Simulation summary

| Crystal | Case | Method | Remark | Result |
|---|---|---|---|---|
| amorphous ternary oxide containing gallium and zinc in a mole ratio of 5 to 1 | Ga atom (bonded to 5 O at 1.87 to 1.98 Å), pristine, quenched model 7 | r2SCAN with semicore states | such values missed their lab check; a learned potential made the glass | C_Q (e²qQ/h) of ⁷¹Ga 15.1 MHz |
| elementary step CCCHCHO* + * → CHCHCC* + O* on Ir(100) | - | optB88-vdW//rev-vdW-DF2 | the same calculation in rev-vdW-DF2 missed its lab check | transition-state energy relative to the adsorbed reactant 0.84 eV |
| Mo (bcc) grain boundary (Σ3, twist, (110) plane) with As solute | A = 0.84 nm² per solute | r²SCAN | not checked against measurements | free-surface segregation energy, ΔE_seg^FS, relative to substitutional solute in bulk Mo, with the solute where cleavage leaves it (negative = segregation favored) -2.28 eV |
| amorphous ternary oxide containing indium and gallium in a mole ratio of 1 to 2 | O atom (bonded to 1 In and 2 Ga; 3.96 Å from the defect) at interstitial H (charge -1; as a hydroxyl; nearest metals Ga at 2.5 Å, In at 2.6 Å, Ga at 2.8 Å, In at 2.9 Å and Ga at 2.9 Å) | HSE06 on r2SCAN geometries | such values missed their lab check; a learned potential made the glass; metals trap two of the electrons, and in HSE06 such forms are almost never as stable as charge +1; includes a lasting rearrangement of the glass | C_Q (e²qQ/h) of ¹⁷O 5.40 MHz |